Calculated properties

According to RPBE//r²SCAN+rVV10, the removal of one surface atom as SiF4(g) on initially bare Si(100), with buckled dimers (p(2×2)), after adsorbing 5.1 HF per nm² (1.18 nm² cell) (remark: not checked against measurements; a rebuilt layer, which a real surface needn't reach; an upper bound) has an energy cost of removal at the easiest site found, with any ligands abstracted from the surface of 1.24 eV.